Computed values

Compound & Symmetry & Case & Functional & Remark & Result \\
\hline
CH2OH* dissociation into CH2* and OH* on the Al/Ir-terminated IrAl(110) surface & - & - & harmonic transition-state theory on RPBE//rev-vdW-DF2 & - & log10 k_fwd (s⁻¹) at 200 °C 8.5; log10 k_fwd (s⁻¹) at 300 °C 9.3; log10 k_fwd (s⁻¹) at 400 °C 9.9; log10 kb (s⁻¹ per site, unit coverages) at 300 °C 7.2 \\
gas-phase dissociative electron attachment e⁻ + GaMe2(GeH3) → GaMe(GeH3) + CH3⁻ & - & - & B2GP-PLYP-D3(BJ)//ωB97X-D3(BJ) & not checked against measurements & thermodynamic threshold energy at 0 K 3.14 eV \\
gas-phase dissociation AlCl2(NMe3) → AlCl(NMe3) + Cl & - & - & CCSD(T)//ωB97X-D3(BJ) & not checked against measurements & bond dissociation energy D_0 3.78 eV \\
aqueous cleavage of the Hf-O bond of Hf(OH)3-OAl(OH)2(H2O) (a cluster model of doped or mixed HfO2) by H3PO4 & - & 3 extra explicit H2O, [etchant] = 1 M, incoming ligand coordinates to the metal first & ωB97M-V/SMD//B3LYP-D4 & this method missed its lab check; the change with temperature is unreliable; the metal has fewer neighbors than in many solids, so may react far more easily than its film; the metal may hold too few waters; ωB97M-V's barriers on metals are below measured ones; forms with a further bridge, which can be much lower, were left out & effective activation Gibbs energy at 80 °C (maximum rise above the lowest preceding minimum, reactants included) 67.1 kJ/mol; log10(k_Eyring/s⁻¹) per bond at 80 °C with 1 mol/L etchant 2.9; effective activation Gibbs energy at 160 °C (maximum rise above the lowest preceding minimum, reactants included) 68.7 kJ/mol; log10(k_Eyring/s⁻¹) per bond at 160 °C with 1 mol/L etchant 4.7 \\
reaction Al(N(CH3)2)2Cl* → Al(N(CH3)2)Cl* + N(CH3)2* on Al-terminated θ-CuAl2(001) & - & - & rev-vdW-DF2 & this method missed its lab check & activation energy from the adsorbed reactant 0.56 eV; ETS − E(gas-phase reactant) -2.24 eV \\
GaN(0001) with 75% of the surface Ga atoms terminated by NH2 and 25% by NH3, after replacement of 1.0 NH2/nm² with F & - & 1.05 nm² slab cell & r2SCAN+rVV10 & the polar slab has an unscreened field & number of broken back bonds per cell 0.0 \\
TiSi2 (titanium disilicide) & No. 70 & (1 1 3) face, outer planes as cut: Si/Si/Si/Ti at depths of 0.0/0.2/0.8/1.0 Å, axes: 4.8 × 8.3 × 8.5 Å & r2SCAN+rVV10//rev-vdW-DF2 & not checked against measurements & specific surface energy (at mid-range chemical potentials) 2.10 J/m² \\
amorphous Si40C44H60 (SiC:H, [H] = 42 at.%) & - & reaction Si-C + NH3 → Si-NH2 + H-C of one molecule with one Si-C bond, at one typical 1.91 Å bond of the attacked SiC4 unit, leaving-group C attached to 1 H and 3 Si, its other bonds at 107°, 111° and 115° to this one & r2SCAN on r2SCAN+rVV10 geometries & not checked against measurements; the glass is a bond-switching model & pre-reaction complex (PRC) formation energy from the free gas molecule and the empty glass host 2.16 eV \\
gas-phase dissociative electron attachment e⁻ + Rh(C5Me5)(cod) → Rh(cod) + C5Me5⁻ & - & cod: 1,5-cyclooctadiene & ωB97M-V//ωB97X-D3(BJ) & not checked against measurements & thermodynamic threshold energy at 0 K 2.69 eV \\
the reaction AlH(CH3)2Br* → AlH(CH3)Br* + CH3* on Al-terminated Al3Ta(110) & - & - & r2SCAN+rVV10//rev-vdW-DF2 & the same calculation in rev-vdW-DF2 missed its lab check; the barrier may be too low, as DFT didn't follow the whole path & activation energy from the adsorbed reactant 0.43 eV \\
polar orthorhombic (Pca21) ZrO2 & - & (111) film, equibiaxial strain +1% (tensile positive) & r2SCAN+rVV10 & - & mean Bader charge on Zr atoms 2.69 e; mean Bader charge on O atoms -1.35 e \\
gaseous TeBr(NH2) & - & name: amidobromotellurium & r2SCAN-D4//ωB97X-D3(BJ) & not checked against measurements & vertical ionization energy 8.26 eV; adiabatic ionisation energy 8.11 eV; vertical electron affinity 0.42 eV; AEA 1.64 eV; anion vertical detachment energy 2.58 eV \\
dissociation of adsorbed CH3C(O)CHC(CH2)O into adsorbed CH3C(O)CHCCH2 and O on Mo(321) & - & - & harmonic transition-state theory on RPBE//rev-vdW-DF2 & - & log10 k_fwd (s⁻¹) at 200 °C 9.5; log10 k_fwd (s⁻¹) at 300 °C 10.3; log10 k_fwd (s⁻¹) at 400 °C 10.8; log10 kb (s⁻¹ per site, unit coverages) at 300 °C -0.9 \\
shorted SrRuO3(001)/BaTiO3(001)/SrRuO3(001) MFM stack (tetragonal P4mm ferroelectric, SrO electrode termination) & - & 17-cation-layer film, TiO2 termination, SrRuO3 (cubic perovskite) strained to the film lattice, abrupt monodomain model & RPBE on r2SCAN+rVV10 geometries & the same calculation in r2SCAN+rVV10 missed its lab check; a band edge may be pinned at the Fermi level; includes any change in the interface's bonding & ΔΦB for electrons (P away from electrode − P toward electrode) 0.66 eV \\
VO(O2)(OH)2⁻ (aq) & - & roughly square pyramidal, singlet, ligand bound by 2 O; ligand, in any protonation state: peroxide & ωB97M-V/SMD//B3LYP-D4 with no outer waters & - & IAO charge on V 1.45 e; partial charge of the coordinated O2 group in the intrinsic atomic orbital basis -0.96 e; partial charge of the oxo oxygen in the intrinsic atomic orbital basis -0.61 e; average net charge per OH⁻ ligand from IAO population analysis -0.44 e; most positive IAO partial charge among the hydrogen atoms 0.404 e \\
non-crystalline Ga-Zn oxide of metal composition Ga:Zn = 2:1 & - & Ga atom (bonded to 4 O at 1.85 to 1.87 Å), quenched sample no. 2, free of defects & LAK on r2SCAN geometries & such values missed their lab check; a learned potential made the glass & NQCC C_Q for Ga-71 12.7 MHz \\
amorphous SiO2 with a surface OH density of 4.1 nm⁻² & - & Si atom (in SiH2; bonded to 2 H, and to O and Si of the surface) of reacted SiH2 (inserted into a surface Si-O bond), coverage = 0.69/nm2 & r2SCAN+rVV10 & one small patch, and a learned potential made the glass; the surface is metastable, as it has a lower form; other products may be lower & d_min(Si–H) 1.47 Å; longest Si–H bond length 1.49 Å; adsorbate–substrate bond distance d(Si–O) 1.67 Å; length of the Si–Si bond to the surface 2.36 Å; vertical offset Δz from the highest non-H atom of the pre-adsorption surface -1.3 Å \\
non-crystalline In-Zn oxide of metal composition In:Zn = 1:1 & - & O atom (bonded to 3 In and 1 Zn; 3.20 Å from the defect) at interstitial H (charge +1; as a hydroxyl; nearest metals In at 2.3 Å, Zn at 2.5 Å, In at 2.6 Å, In at 2.6 Å and In at 2.9 Å) & HSE06 on r2SCAN geometries & such values missed their lab check; a learned potential made the glass & ¹⁷O QCC (C_Q) 2.64 MHz \\
amorphous indium gallium zinc oxide with an atomic ratio of In:Ga:Zn = 2:1:1 & - & In atom (bonded to 6 O; 3.99 Å from the defect) at an O vacancy holding one H (charge +1; as H on metal; the missing O was bonded to 3 In and 1 Zn; nearest metals In at 1.9 Å, In at 2.5 Å, Zn at 2.6 Å, In at 2.7 Å and In at 3.3 Å) & r²SCAN & not checked against measurements; a learned potential made the glass; includes a lasting rearrangement of the glass; without the cell's charged background, about 0.2 eV higher per unit of positive charge; with the core hole its sign may differ & initial-state In 1s core-level binding energy shift relative to the In average in the defect-free film -0.28 eV; initial-state indium 1s core-electron binding energy minus that of the same atom without the defect 0.15 eV \\
bare Ru(0001) & - & reaction [C2H3O2]* + AlMe3 → Me* + [C2H3O2]AlMe2* (AlMe3 = trimethylaluminium) at a full inhibitor layer of acetic acid (bound by AcOH → C2H3O2* + ½ H2; 7.6 per nm²), 1.57 nm² cell, gas at 10 Pa & transition-state theory on optB88-vdW//r2SCAN+rVV10 & not checked against measurements; a chelated product may be lower; the product can fall back, so it assumes a further step that takes 1 s; with estimated vibrations & log₁₀ of the net reaction rate per surface site (s⁻¹) at 150 °C, side reactions ignored -12.6; log₁₀ of the net reaction rate per surface site (s⁻¹) at 250 °C, side reactions ignored -10.4; log₁₀ of the net reaction rate per surface site (s⁻¹) at 350 °C, side reactions ignored -8.9 \\
amorphous indium gallium zinc oxide with an atomic ratio of In:Ga:Zn = 3:1:2 & - & O atom (neighbours Zn at 1.97 Å (which has 3 O), Zn at 2.00 Å (4 O), Zn at 2.09 Å (4 O), In at 2.10 Å (5 O); 2.43 Å from the defect) at an O vacancy (charge 0; the missing O was bonded to 2 In and 2 Zn; nearest metals Zn at 1.7 Å, In at 2.0 Å, Zn at 2.3 Å, In at 2.5 Å and In at 3.2 Å), broadened by 1 eV, energy scale aligned to the experimental peak of ZnO & r2SCAN with a full core hole & not checked against measurements; a learned potential made the glass; it may ionize in a larger cell & O K-edge XAS peak cross-section (1st of 3 peaks) 0.94 Mb; cross section at the 2nd of 3 maxima in the O K-edge NEXAFS 0.56 Mb; oxygen K-edge X-ray absorption cross section at peak 3 of 3 0.48 Mb \\
Σ17 [1-10](334) symmetric tilt grain boundary in CsCl-type NiAl & - & - & PBEsol & not checked against measurements & GB energy 1.020 J/m² \\
gaseous BaO & - & name: barium monoxide & ωB97M-V//ωB97X-D3(BJ) & - & energy of the optimised cation relative to the vertically ionised molecule -0.21 eV; anion energy change on optimisation from the neutral molecule's geometry -0.03 eV \\
dissociative electron ionisation of isolated SiF3(NH3) (products: SiF3, NH3⁺, 2 e⁻) & - & - & PBE0-D3(BJ)//ωB97X-D3(BJ) & not checked against measurements & thermodynamic threshold energy at 0 K 10.51 eV \\